Computed values

With PBEsol0, we obtain for B substituting for Cu (site 1 of 2) in Cu3Nb2O8 (space group P-1) (1 in 6) (remark: not the ground state) a calculated HOMO-LUMO gap of 1.884 eV, a total spin moment m_s of the cell of 4 Bohr magnetons and a highest spin moment of any atom of 0.756 Bohr magnetons.
Calculations on HfNiGe (space group Pnma) with DFT (r2SCAN) yield a formation energy from the elements of -0.78 eV/atom.